Simulation summary

1. Si-H bond breaking of SiH2(CH3)-H, modeling H-rich SiC or SiCO, by HF2⁻ in aqueous medium, 3 additional explicit H₂O, etchant at 1 mol L⁻¹, associative reaction path: ωB97M-V/C-PCM//B3LYP-D4 (remark: this method missed its lab check) ΔG(separated reactants → reactant complex) at 25 °C 33.1 kJ mol⁻¹, ΔG of TS1 for Si-F bond formation at 25 °C with respect to the separate reactants 79.2 kJ mol⁻¹, ΔG of the adduct intermediate with respect to the separate reactants at 25 °C 73.0 kJ mol⁻¹, ΔG(separated reactants → product complex) at 25 °C -54.1 kJ mol⁻¹
2. CF4* → CF3* + F* on Pt(111): harmonic transition-state theory on optB88-vdW//rev-vdW-DF2 (remark: the same calculation in rev-vdW-DF2 missed its lab check on barriers; the program warned about an electronic state) log10 of the forward rate constant in s⁻¹ at 200 °C -13.4, log10 of the forward rate constant in s⁻¹ at 300 °C -8.9, log10 of the forward rate constant in s⁻¹ at 400 °C -5.7, base-10 logarithm of the per-site reverse rate constant in s⁻¹ at 300 °C and unit coverages -5.3, log10 of the reaction probability per incident gas molecule at 300 °C -21.6
3. InGaZnO4 [P2/m], Hf on In's site next to Zn on Ga's site, Ga and Zn ordered in rows, charge +1, spin 1/2, on the In site with 6 O at a mean 2.19 Å, about Cs symmetry: r²SCAN on HSE06 geometries total spin population on the Ga atoms -0.01 electrons, total spin population on the Hf atoms 0.00 electrons, total spin population on the In atoms 0.00 electrons, total spin population on the O atoms 0.98 electrons, total spin population on the Zn atoms 0.04 electrons
4. CrF3(01-12) at its fivefold site, reaction Cr* + 3 F* + 3 Hacac(g) → Cr vacancy + Cr(acac)3(g) + 3 HF(g) at a top Cr atom (originally bonded to 5 F), 1.27 nm² cell: HSE06-D3(BJ)//r²SCAN+rVV10 (remark: r2SCAN+rVV10 missed its lab check on which materials etch; includes a rearrangement of the surface) energy of the overall reaction per atom removed 3.62 eV
5. 4H-SiC [P63mc], Cl on C's site next to interstitial N, 4H polytype, charge -1, spin 1/2, on the hexagonal site of C, about Cs symmetry, nucleus: Si with 4 C at 1.84 to 1.90 Å and 1 Si at 2.51 Å, 2.51 Å from the atom with the most spin, mean of 2 alike: hybrid DFT (HSE06) net unpaired spin inside the atomic Voronoi polyhedron 0.044 electrons, s-orbital spin population in the atom's PAW sphere 0.003 electrons, p-projected spin magnetization within the atom's PAW sphere 0.002 electrons, d contribution to the site's PAW-sphere spin magnetisation 0.011 electrons
6. corundum (aluminum(III) oxide), Al interstitial (Al_i), spin state with total moment 0 μB for defect charge +1 and 1 μB for defect charge 0, metastable form of the defect at charge +1: hybrid DFT (HSE06) (remark: a lower electronic state was found; from an extrapolated curve; such values missed their lab check) reorganization energy in charge state 0, from the optimized geometry of charge state +1 2.49 eV, Huang–Rhys factor for lattice relaxation after the charge-state change +1 → 0, evaluated in charge state 0 43
7. the reaction CH2CHCO* → CHCHCO* + H* on Ni(111): rev-vdW-DF2 (remark: not checked against measurements) surface reaction energy ΔE, each adsorbate in its own cell -0.17 eV
8. amorphous In-Ga oxide (In:Ga = 1:2), O atom (bonded to 1 In and 2 Ga at 1.83 to 2.20 Å), defect-free, quenched sample 4: HSE06 on r²SCAN geometries (remark: such values missed their lab check; a learned potential made the glass) C_Q (e²qQ/h) of ¹⁷O 4.50 MHz
9. vacancy on the C site near the Al2O3-on-4H-SiC(0001) interface, in 4H-SiC at a depth of 1.4 Å from its Si-face (0001) interface with Al2O3 (no. 1), 4 Si in the site's first shell: HISS (remark: one site in one model; the same calculation in HSE06 missed its lab check) (0/-2) charge transition level above the VBM of 4H-SiC 3.34 eV
10. reaction Cu(cyclo[CH2CH2CHCHCH2CHCHCH])(hfac)* → Cu(hfac)* + cyclo[CH2CH2CHCHCH2CHCHCH]* on Al/Cu-terminated θ-CuAl2(101), hfac: hexafluoroacetylacetonate: RPBE//rev-vdW-DF2 (remark: a bond is so stretched that an adsorbate may be little more than its pieces) energy barrier for the surface reaction from the adsorbed initial state 0.10 eV
11. InAl3As4 [P-43m], Cr on In's site, an ordered alloy: DD-RSH-CAM (remark: this method missed its lab check) minimum stable charge state -1 e
12. alpha-quartz silicon(IV) oxide, Zr replacing Si adjacent to an interstitial H atom (Zr_Si–H_i), spin state with total moment 1 μB for defect charge 0 and 0 μB for defect charge -1, metastable form of the defect at charge 0: HISS (remark: one charge is never the lowest (negative U)) configuration coordinate displacement ΔQ for the 0/-1 transition 4.36 amu^½ Å, ΔR_max between charge states 0 and -1 1.06 Å